YSiTe3 (P-31m) was studied in DFT-PBEsol, where its electron effective mass equals 0.43 m_e.
Within HISS+SOC, orthorhombic InGaSTe (Ima2, No. 46) (pressurized to 4.5 GPa) is found to have an electron effective mass of 0.42 m_e.
triclinic Hf$_2$ZrSnS$_8$ (P1, No. 1) was studied in rev-vdW-DF2 (remark: doubtful: the gap is so narrow that the bands may be inverted), where its electron effective mass equals 0.43 m_e.
trigonal CdSb$_4$Te$_7$ (P-3m1, No. 164) was studied in r2SCAN+rVV10 (remark: doubtful: the gap is so narrow that the bands may be inverted), where its electron effective mass equals 0.16 m_e.
Within DFT (LDA), ZnGa2SnO6 (R3) (+3% uniaxial strain along [11-20], other dimensions held) is found to have an electron effective mass of 0.19 m_e.
Within DFT-r2SCAN, SrCu2S2 (I4/mmm) is found to have an electron effective mass of 0.35 m_e.
Within DFT-r2SCAN, Cu2InGaS4 (I-42m) (at 6 GPa) is found to have an electron effective mass of 0.15 m_e.
Within r2SCAN+rVV10, monoclinic C$_{10}$H$_6$Ga$_2$F$_4$N$_4$ (C2/m, No. 12) (uniaxial strain ε = +1.5% along [001]) is found to have an electron effective mass of 3.04 m_e.
Within DFT-PBEsol, rhombohedral Sc$_2$In$_2$GaN$_5$ (R3m, No. 160) (pressurized to 10 GPa) is found to have an electron effective mass of 0.49 m_e.
Within DFT (LDA), monoclinic Ba$_2$SnTe$_3$ (C2/c, No. 15) (remark: doubtful) is found to have an electron effective mass of 0.51 m_e.
Within r2SCAN+D3(BJ), rhombohedral In$_2$SnI$_6$ (R3, No. 146) is found to have an electron effective mass of 0.49 m_e.
Within DFT-r2SCAN, cubic LiYRhSb (F-43m, No. 216) is found to have an electron effective mass of 0.37 m_e.